Simulation summary

crystal	case	theory	remark	d(Co_mol···H_inh), shortest [Å]	height of the precursor Co atom above the topmost heavy atom of the undisturbed layer [Å]	net QTAIM (Bader) charge of the adsorbed species [e]
amorphous SiO2 with 4.1 OH per nm²	dicarbonyl(cyclopentadienyl)cobalt adsorbed on a full inhibitor layer of acetic acid (bound by AcOH + OH* → C2H3O2* + H2O; 3.4 per nm²), less one molecule per cell,, 1.45 nm² cell	r2SCAN+rVV10	one patch of a glass that a learned potential made; the slab has a lower form	2.76	0.2	0.02